Calculated properties

We ran r²SCAN+rVV10 on S_Mo point defect in 1L Janus MoSSe (2H), free-standing (remark: an unsure charge correction; such values missed their lab check) and found that its (-/2-) double acceptor level above the valence band is 2.30 eV, its (-/2-) double acceptor level below the conduction band is -0.64 eV and its vacuum-referenced (-1/-2) charge transition level is -3.58 eV.
We ran DFT-HSE06 on Pt on Ge's site in zinc-blende GeSi in F-43m (remark: spin-orbit coupling matters here, and is left out; less sure for a partly filled d or f shell; a charge may not be stable) and found that its (-/2-) double acceptor level above the valence band is 1.02 eV and its (-/2-) double acceptor level below the conduction band is 0.07 eV.
We ran DFT-r2SCAN on the copper–nitrogen complex (Cu_{i}–N_{O}) in monoclinic HfO2 in P21/c (lowest-energy configuration for each charge state) (remark: not checked against measurements) and found that its (2+/+) double donor level above the valence band is 1.18 eV, its pressure coefficient of the (+2/+1) charge transition level with respect to the valence band edge is 3 meV/GPa and its pressure coefficient of the (+2/+1) transition level relative to the conduction band, as depth below the CBM is 3 meV/GPa.
When (CH)_Se in free-standing monolayer InSe is calculated with DFT-HSE06 (remark: such values missed their lab check), the (+/0) donor level above the valence band is 0.54 eV, the (+/0) donor level below the conduction band is 1.72 eV, the vacuum-referenced (+1/0) charge transition level is -5.89 eV, the (0/-) acceptor level above the valence band is 0.76 eV, the (0/-) acceptor level below the conduction band is 1.51 eV and the vacuum-referenced (0/-1) charge transition level is -5.68 eV.
We ran G₀W₀@r²SCAN + r²SCAN relaxation energies on an iridium-for-silicon substitution (IrSi) in 4H-SiC in P63mc (at the 2b Wyckoff position with 4 C nearest neighbours, average distance 1.89 Å) (remark: spin-orbit coupling matters here, and is left out; less sure for a partly filled d or f shell; the host's gap may be too narrow; not converged with the cell's size; not checked against measurements) and found that its (+/0) donor level above the valence band is 1.90 eV.
When a magnesium-for-aluminum substitution (MgAl) in YAG (Al5Y3O12) (lattice site of multiplicity 16 and Wyckoff letter a, bonded to 6 O, bond lengths averaging 1.92 Å) is calculated with r²SCAN with HSE06 band edges + a polaron self-interaction correction (remark: a charge may not be stable; the host's gap may be too narrow; the carriers probably lie mostly on the host's atoms; this method missed its lab check), the (0/-) acceptor level above the valence band is 1.16 eV and the (0/-) acceptor level below the conduction band is 5.09 eV.
We ran r²SCAN with HSE06 band edges on a fluorine-for-oxygen substitution (FO) in zirconium oxide (ZrO2) in P42/nmc (remark: the host's gap may be too narrow; the carriers probably lie mostly on the host's atoms; this method missed its lab check) and found that its (+/-) transition level above the valence band is 5.36 eV and its (+/-) transition level below the conduction band is 0.35 eV.
Experimentally, Si (Fd-3m) has a defect level above the valence band of 0.58 eV (for Ta, donor), a defect level below the conduction band of 0.43 eV (for Ta, donor) and a defect level below the conduction band of 0.22 eV (for Ta, acceptor). We ran DFT-HSE06 on Ta on Si's site in diamond cubic Si in Fd-3m (remark: spin-orbit coupling matters here, and is left out; less sure for a partly filled d or f shell) and found that its (+/0) donor level above the valence band is 0.30 eV, its (+/0) donor level below the conduction band is 0.84 eV, its (0/-) acceptor level above the valence band is 0.83 eV and its (0/-) acceptor level below the conduction band is 0.32 eV.
When a carbon-for-oxygen substitution (CO) in ordered Hf0.5Zr0.5O2 in P21 (chemically ordered alloy, host site 2a with 2 Zr/2 Hf/4 O coordination, d_avg = 2.38 Å) is calculated with DD-RSH-CAM, the (4+/3+) transition level above the valence band is 3.65 eV, the (4+/3+) transition level below the conduction band is 3.09 eV, the (3+/+) transition level above the valence band is 3.68 eV and the (3+/+) transition level below the conduction band is 3.06 eV.
We ran r²SCAN+rVV10 with HSE06 band edges on interstitial Ti in rhombohedral Sb2Te3 in R-3m (remark: an unsure finite-size correction; a lower state may be missing; spin-orbit coupling matters here, and is left out; less sure for a partly filled d or f shell; a charge may not be stable; this method missed its lab check) and found that its (3+/2+) triple donor level above the valence band is 0.10 eV and its (3+/2+) triple donor level below the conduction band is 0.33 eV.
We ran dielectric-dependent range-separated hybrid r²SCAN on W-site Al in free-standing 2H-WS2 single layer (remark: such values missed their lab check) and found that its (-/2-) double acceptor level above the valence band is 2.54 eV, its (-/2-) double acceptor level below the conduction band is 0.39 eV and its vacuum-referenced (-1/-2) charge transition level is -3.89 eV.
We ran r²SCAN+rVV10 on O_S point defect in unsupported puckered 2D GeS (remark: the carrier is lower when delocalised; the same atoms are lower as another defect; such values missed their lab check) and found that its (2+/0) transition level above the valence band is -1.10 eV, its (2+/0) transition level below the conduction band is 3.08 eV and its vacuum-referenced (+2/0) charge transition level is -6.44 eV.